Simulation summary

- ordered Cs0.5Rb1.5Se3 (space group Cm, no. 8), -3% (001) biaxial strain: MACE-MPA-0 (machine-learned potential) (remark: doubtful: it relaxed to a cell whose proportions differ from the given one's by over 8%) E(ε) − E(0) 4.240 meV/atom, half-trace of the in-plane stress tensor (compression negative) -0.520 GPa